Calculated properties

| compound | space group | case | theory | remark | result |
|---|---|---|---|---|---|
| clean Cu(111) surface | - | reaction Et2S → C2H5S* + C2H5* (Et2S = diethyl sulfide), 0.88 nm² cell, gas at 10 Pa | transition-state theory on r2SCAN+rVV10 | this method missed its lab check on sticking probabilities; a structure isn't fully relaxed; the product can fall back, so it assumes a further step that takes 1 s; with estimated vibrations | log10 of the site-normalized net reaction rate in s⁻¹ at 150 °C, with competing channels neglected -2.9; log10 of the site-normalized net reaction rate in s⁻¹ at 250 °C, with competing channels neglected -1.0; log10 of the site-normalized net reaction rate in s⁻¹ at 350 °C, with competing channels neglected -2.5; log10 of the site-normalized net reaction rate in s⁻¹ at 450 °C, with competing channels neglected -3.9 |
| clean CoSi2(111) surface with Si–Co–Si trilayer termination | - | Mo atom (in F4Mo; bonded to 4 F, and to Co of the surface) of reacted MoF6 (split into F4Mo (on Co and Si) and 2 × F (on Si)), coverage 0.91 per nm² | RPBE ΔSCF on r2SCAN+rVV10 geometries | its lab check passed, but had no case like this; its calibration, in a metal, may not carry over; other products may be lower; less sure for a transition metal in a compound | Mo 3d5/2 core-level binding energy relative to EF (calibrated against one experimental peak) 229.84 eV |
| Ru(0001) with one fcc-bound H atom per top-layer Ru atom | - | N atom (bonded to 3 C; one of 2 alike) of intact adsorbed 1,3-dimethylimidazol-2-ylidene, coverage 0.99 per nm² | RPBE ΔSCF on r2SCAN+rVV10 geometries | its lab check passed, but had no case like this; at best metastable, as a reacted form is lower; the hole is probably overscreened in this small cell | N 1s core-level binding energy relative to EF (calibrated against one experimental peak) 400.69 eV |
| gas-phase DEA reaction TiF2Cl + e⁻ → TiFCl⁻ + F | - | - | B2GP-PLYP-D3(BJ)//ωB97X-D3(BJ) | not checked against measurements; a ground state's spin is unsure; spin-contaminated | thermodynamic threshold energy at 0 K 5.14 eV |
| zincblende GeSi | - | substitutional Al impurity at the Si site, ordered model, charge -1 | PBEsol | - | onsite force constant Φii of the aluminum atom along any direction 10.7 eV/Å² |
| C40 MoSi2 | - | interstitial Mg | DD-RSH-CAM | an unsure finite-size correction; a charge may not be stable; a lower state may be missing; this method missed its lab check | double donor level (2+/+) above Ev 0.06 eV; double donor level (2+/+) below Ec 0.30 eV |
| amorphous Si3N4 with 4.3 NH2 and 4.3 NH per nm² | - | WOCl4 adsorbed, 1.16 nm² cell, gas at 10 Pa | transition-state theory on optB88-vdW//r2SCAN+rVV10 | not checked against measurements; includes a surface proton's move; one patch of a glass that a learned potential made; the slab has a lower form | log10 of the equilibrium fractional coverage by the intact molecule at 250 °C, ignoring reactions 0.0 |
| complex of one oxygen vacancy and 2 chlorine atoms near the a-Al2O3/a-InGaZnO4 interface | - | 0.2 Å into the amorphous InGaZnO4 from interface 1 | HSE06 | one site in one model; not checked against measurements | −ΔE for the capture of 2 free Cl atoms, with q = +1 before and after capture 3.30 eV; −ΔE for the capture of 2 free Cl atoms, with q = 0 before and after capture 4.36 eV |
| CaF2 | Fm-3m | vacancy of Ca, in its lowest form at each charge | HSE06 | the supercell may bias an open shell's anisotropy; not checked against measurements | E_f(strained) − E_f(unstrained) for q = -1 at EF = E_VBM, hydrostatic ΔV/V0 = -1.5% 83 meV; E_f(strained) − E_f(unstrained) for q = -1 at EF = E_VBM, hydrostatic ΔV/V0 = +1.5% -95 meV; E_f(ε) − E_f(0) for charge state q = -1 with EF at the VBM, biaxial strain ε = -2% in the (001) plane, most favorable orientation 14 meV; E_f(ε) − E_f(0) for charge state q = -1 with EF at the VBM, biaxial strain ε = +2% in the (001) plane, most favorable orientation -429 meV; change in defect formation energy at -1% strain under uniaxial stress along [110] for charge state -1, most favorable orientation, Fermi level at the VBM 4 meV; change in defect formation energy at +1% strain under uniaxial stress along [110] for charge state -1, most favorable orientation, Fermi level at the VBM -54 meV |
| wurtzite GaN | P6_3mc, hexagonal | substitutional Zn impurity at the Ga site, charge -1, no free-carrier scattering, 1e20 defects/cm³ | HSE06 (partly with r2SCAN force constants) + T-matrix and Boltzmann transport | the same calculation in r2SCAN missed its lab check on dopants that give free carriers; the defect's scattering is probably a little low | average inverse relaxation time for phonon-defect scattering at 1 THz 0.012 ns⁻¹; average inverse relaxation time for phonon-defect scattering at 1.5 THz 0.058 ns⁻¹; average inverse relaxation time for phonon-defect scattering at 2 THz 0.18 ns⁻¹; average inverse relaxation time for phonon-defect scattering at 3 THz 1.1 ns⁻¹; average inverse relaxation time for phonon-defect scattering at 4 THz 8.9 ns⁻¹; average inverse relaxation time for phonon-defect scattering at 6 THz 24 ns⁻¹ |
| amorphous In-Ga mixed oxide with a molar In-to-Ga ratio of 1:5 | - | O atom (bonded to 1 In and 2 Ga; 2.56 Å from the defect) at an O vacancy holding two H (charge 0; as two H on metals; the missing O was bonded to 1 In and 3 Ga; nearest metals Ga at 2.1 Å, Ga at 2.1 Å, In at 2.3 Å, Ga at 2.8 Å and In at 3.5 Å) | r²SCAN | not checked against measurements; a learned potential made the glass; with the core hole its sign may differ | initial-state O 1s core-level shift (CLS) from the mean O binding energy in the defect-free film -0.18 eV; initial-state O 1s core-level shift (CLS) from the same atom's binding energy in the pristine structure -0.11 eV |
| pristine TiN(100) against an amorphous SiO2 surface carrying 4.1 OH groups per nm² | - | initial uptake of tricarbonyl(1,3-cyclohexadiene)ruthenium after the inhibitor bis(dimethylamino)dimethylsilane (100 Pa; a full layer wherever it stays), precursor at 10 Pa | transition-state theory on optB88-vdW//r2SCAN+rVV10 (no better than guessing on published processes) | r2SCAN+rVV10 missed its lab check on sticking probabilities; first steps on ideal surfaces, not a film's selectivity; one patch of a glass that a learned potential made; the limits are for a further step that takes 1 s or no time; the slab has a lower form; this approach missed its lab check on selectivity; uptake on SiO2 may be too high; uptake on TiN(100) is rough | lower-bound estimate of the decadic logarithm of the uptake-rate ratio of TiN(100) to SiO2 at 350 °C 9.3; upper limit of log10 of the uptake rate on TiN(100) over that on SiO2 at 350 °C 12.1 |
| low-density a-InGaZnO4 (ρ = 4.75 g/cm³) | - | O atom (bonded to 1 In, 1 Ga and 2 Zn at 1.92 to 2.14 Å), defect-free, quenched sample 7 | r2SCAN with semicore states | such values missed their lab check; a learned potential made the glass | ¹⁷O C_Q -2.19 MHz |
| c-Si | - | Fe-Al pair (Fe_i–Al_Si), charge +1, spin 2, about Cs symmetry, nucleus: Si with 4 Si at 2.36 to 2.41 Å and 1 Fe at 2.73 Å, 2.73 Å from the atom with the most spin | HSE06 | the isotropic part lacks core polarization | Si-29 contact hyperfine constant -6.05 MHz; anisotropic ²⁹Si hyperfine constant b (A∥ = a + 2b) -1.32 MHz |
| wurtzite AlN | P63mc | Se on N's site, charge +1, atom: N with 5 Al at 1.92 to 2.48 Å, 4.8 Å from the defect | HSE06 ΔSCF on r2SCAN geometries | such values missed their lab check | N 1s core-level shift relative to the perfect crystal 0.72 eV |
| MgSiO3 in non-crystalline form | - | reaction Si-O + HF → Si-F + H-O of one molecule with one Si-O bond, at one 1.62 Å bond picked for a low product, with the attacked Si bonded to 4 O, and the leaving O to 1 Si and 2 Mg at angles of 91° and 170° to the bond | PBE0-D3(BJ) on r2SCAN+rVV10 geometries | a learned potential made the glass; the molecule splits at another bond first | computed band gap Eg of the simulation cell (Γ point, product) 6.39 eV |
| the gas-phase dissociative electron attachment e⁻ + Rh(CNMe) → Rh + CNMe⁻ (as loosely held pieces) | - | CNMe: methyl isocyanide | r2SCAN-D4//ωB97X-D3(BJ) | not checked against measurements; a ground state's spin is unsure; an atom's spin-orbit lowering may be too small | thermodynamic threshold energy at 0 K 2.43 eV |
| α-quartz SiO2 | P3_221, trigonal | Sn-N pair (Sn_Si–N_O), charge 0, spin 1/2, about C1 symmetry, nucleus: O with 1 Si at 1.60 Å and 1 Sn at 1.92 Å, 3.12 Å from the atom with the most spin | r2SCAN on HSE06 geometries | - | ¹⁷O nuclear quadrupole coupling e²Qq/h -5.43 MHz; spin-up minus spin-down electron count in the atom's Voronoi cell 0.012 electrons |
| one Sb atom on free-standing monolayer 1H-MoSe2 with one Mo vacancy | - | - | HSE06+rVV10 on r2SCAN+rVV10 geometries | the same calculation in r2SCAN+rVV10 missed its lab check; the top is a crossing of two electronic states | penetration transition-state energy vs. free atom -2.14 eV; energy of the penetration transition state referenced to the adatom on the pristine sheet -1.80 eV |
| electron-impact ion-pair formation from gas-phase Sn(NH2)3 yielding Sn(NH2)2⁺ and NH2⁻ | - | - | ωB97M-V//ωB97X-D3(BJ) | not checked against measurements | thermodynamic threshold energy at 0 K 9.04 eV |
| gaseous RhF2(NH2) | - | name: amidodifluororhodium | ωB97M-V//ωB97X-D3(BJ) | a ground state's spin is unsure | Rh 4d weight in the hole orbital created by vertical ionization 74 %; F 2p weight in the hole orbital created by vertical ionization 16 %; Rh 5s weight in the hole orbital created by vertical ionization 5 %; hole-orbital RMS radius (vertical ionisation) 1.2 angstrom |
| neutral Co atom interacting with a neutral Hg atom in vacuum | - | lowest electronic state found, head-on collision, by centre-of-mass energy | scalar-relativistic r2SCAN | not checked against measurements; r2SCAN's free Co atom has a configuration that isn't the lowest in CCSD(T) | classical turning point at 1 eV 2.036 angstrom; classical turning point at 3 eV 1.885 angstrom; classical turning point at 10 eV 1.657 angstrom; classical turning point at 30 eV 1.411 angstrom; classical turning point at 100 eV 1.127 angstrom |
| decomposition of chemisorbed or physisorbed CH3N(C)CH2CH2N(CH2)CH3 to surface-bound CH3N(C)CH2CH2N(CH)CH3 and H on Al/Ni-terminated NiAl(110) | - | - | optB88-vdW//rev-vdW-DF2 | not checked against measurements | surface reaction energy ΔE, each adsorbate in its own cell 0.21 eV |
| gas-phase dissociative ionization e⁻ + Si(tBu)F2 → Si(tBu)F + F⁺ + 2 e⁻ | - | - | PBE0-D3(BJ)//ωB97X-D3(BJ) | not checked against measurements | thermodynamic threshold energy at 0 K 22.69 eV |